compound  case  method  remark  lowest segregation energy, referenced to a substitutional site in bulk Cu (negative values favour segregation) [eV]
Ga at the coincidence interface of Cu(111) with cubic (3C) SiC(111) terminated by Si  one solute atom per 0.72 nm², matched at 13:9 surface cells, rotated by 13.9°, SiC strained by -1.4% and -1.4%  r2SCAN meta-GGA  not checked against measurements; an idealized interface, with no sites tried inside the SiC  -0.06
Ar at the Σ17 (410)[001] symmetric tilt grain boundary in fcc Cu  one solute atom per 0.79 nm²  DFT (PBEsol)  the same calculation in r2SCAN missed its lab check  -1.90